r2SCAN run on amorphous InGaZnO_x (In/Ga/Zn molar ratio 2/2/1), In atom (bonded to 6 O; to 5 O without the defect; 3.31 Å from the defect) at interstitial H (charge -1; as H on metal; nearest metals In at 1.8 Å, In at 2.0 Å, Ga at 2.8 Å, In at 3.1 Å and Zn at 3.2 Å) (remark: not checked against measurements; a learned potential made the glass; usually not the lowest form at this charge; without the cell's charged background, about 0.2 eV higher per unit of positive charge; with the core hole its sign may differ) finished: initial-state In 1s core-level shift (CLS) from the mean In binding energy in the defect-free film = -0.37 eV, initial-state In 1s core-level shift (CLS) from the same atom's binding energy in the pristine structure = 0.17 eV
r2SCAN run on amorphous In-Ga-O with In:Ga = 3:1, In atom (bonded to 5 O and 1 H; to 6 O without the defect; 1.94 Å from the defect) at an O vacancy holding two H (charge 0; as two H on metals; the missing O was bonded to 1 In and 2 Ga; nearest metals Ga at 1.9 Å, Ga at 2.0 Å, In at 2.3 Å, In at 3.2 Å and Ga at 3.2 Å) (remark: not checked against measurements; a learned potential made the glass; with the core hole its sign may differ) finished: initial-state In 1s core-level shift (CLS) from the mean In binding energy in the defect-free film = -0.23 eV, initial-state In 1s core-level shift (CLS) from the same atom's binding energy in the pristine structure = 0.30 eV
r2SCAN run on amorphous InGaZnO_x (In/Ga/Zn molar ratio 3/1/2), In atom (bonded to 6 O; 3.29 Å from the defect) at interstitial H (charge -1; as H on metal; nearest metals Zn at 1.6 Å, Zn at 1.7 Å, Ga at 3.1 Å, In at 3.3 Å and In at 3.3 Å) (remark: not checked against measurements; a learned potential made the glass; usually not the lowest form at this charge; without the cell's charged background, about 0.2 eV higher per unit of positive charge; with the core hole its sign may differ) finished: initial-state In 1s core-level shift (CLS) from the mean In binding energy in the defect-free film = -0.05 eV, initial-state In 1s core-level shift (CLS) from the same atom's binding energy in the pristine structure = -0.01 eV
r2SCAN run on amorphous InGaZnO4 (cooled at 270 K/ps), In atom (neighbours O at 2.04, 2.12, 2.16, 2.20, 2.27 and 2.36 Å; nearest metal Ga at 3.11 Å), defect-free, quenched sample 5 (remark: not checked against measurements; a learned potential made the glass) finished: initial-state In 1s core-level shift (CLS) from the mean In binding energy in the defect-free film = -0.22 eV
r2SCAN run on amorphous InGaZnO_x (In/Ga/Zn molar ratio 4/2/3), In atom (bonded to 5 O and 1 H; to 6 O without the defect; 1.94 Å from the defect) at an O vacancy holding one H (charge -1; as H on metal; the missing O was bonded to 2 In and 1 Ga; nearest metals Ga at 1.7 Å, In at 2.1 Å, Zn at 2.7 Å, In at 3.4 Å and Zn at 3.5 Å) (remark: not checked against measurements; a learned potential made the glass; it may ionize in a larger cell; metals trap two of the electrons, and in HSE06 such forms are almost never as stable as charge +1; includes a lasting rearrangement of the glass; without the cell's charged background, about 0.2 eV higher per unit of positive charge; with the core hole its sign may differ) finished: initial-state In 1s core-level shift (CLS) from the mean In binding energy in the defect-free film = 0.53 eV, initial-state In 1s core-level shift (CLS) from the same atom's binding energy in the pristine structure = 0.52 eV
r2SCAN run on amorphous In-Ga-Zn oxide (In:Ga:Zn = 5:1:3), In atom (bonded to 5 O; to 6 O without the defect; 2.52 Å from the defect) at an O vacancy (charge 0; the missing O was bonded to 3 In; nearest metals In at 2.0 Å, Zn at 2.2 Å, In at 2.4 Å, In at 2.5 Å and In at 2.9 Å) (remark: not checked against measurements; a learned potential made the glass; the structure isn't a minimum in HSE06; it may ionize in a larger cell; with the core hole its sign may differ) finished: initial-state In 1s core-level shift (CLS) from the mean In binding energy in the defect-free film = -0.25 eV, initial-state In 1s core-level shift (CLS) from the same atom's binding energy in the pristine structure = -0.21 eV
r2SCAN run on amorphous InGaZnO_x (In/Ga/Zn molar ratio 3/2/1), In atom (bonded to 5 O and 1 H; to 5 O without the defect; 2.00 Å from the defect) at interstitial H (charge -1; as H on metal; nearest metals In at 1.9 Å, In at 2.0 Å, Ga at 2.8 Å, Ga at 3.0 Å and In at 3.5 Å) (remark: not checked against measurements; a learned potential made the glass; the structure isn't a minimum in HSE06; usually not the lowest form at this charge; without the cell's charged background, about 0.2 eV higher per unit of positive charge; with the core hole its sign may differ) finished: initial-state In 1s core-level shift (CLS) from the mean In binding energy in the defect-free film = -0.21 eV, initial-state In 1s core-level shift (CLS) from the same atom's binding energy in the pristine structure = 0.12 eV
r2SCAN run on amorphous InGaZnO_x (In/Ga/Zn molar ratio 1/1/2), In atom (bonded to 6 O; 2.89 Å from the defect) at an O vacancy holding two H (charge +2; as one H on metal and a hydroxyl; the missing O was bonded to 1 In, 1 Ga and 2 Zn; nearest metals In at 2.0 Å, Zn at 2.2 Å, Zn at 2.4 Å, Ga at 2.6 Å and Zn at 3.5 Å) (remark: not checked against measurements; a learned potential made the glass; includes a lasting rearrangement of the glass; without the cell's charged background, about 0.2 eV higher per unit of positive charge; with the core hole its sign may differ) finished: initial-state In 1s core-level shift (CLS) from the mean In binding energy in the defect-free film = -0.10 eV, initial-state In 1s core-level shift (CLS) from the same atom's binding energy in the pristine structure = 0.15 eV